crystal; symmetry; system; functional; remark; result
V2AlC MAX phase; P63/mmc; Ta substituting for V, 1 in 16; r2SCAN meta-GGA; -; "lattice parameter a 2.898 angstrom; length of lattice vector c 13.18 angstrom; avg. dopant–NN distance (3 neighbors) 2.112 angstrom; relative change in volume per atom 1.524 %"
hafnium selenide Hf2Se; P63/mmc, #194; (0001) face, 12.2 Å slab; r2SCAN+SOC; -; workfunction 4.2 eV
cubic SrTiO3; -; As(O) defect, 1 out of 24; r2SCAN meta-GGA; -; "total magnetization of the cell 1 μ_B; highest spin moment of any atom 0.342 μ_B"
In6N5As; P3m1, #156; Vac(In)^{×} defect (site 3 of 6), 36-atom supercell; PBEsol+SOC; doubtful: the moment doesn't fit the electron count, so bands are partly filled on this k-mesh; "total magnetization of the cell 1.38 μ_B; highest spin moment of any atom 0.327 μ_B; largest magnitude of the atomic orbital moment μ_L 0.001 μ_B"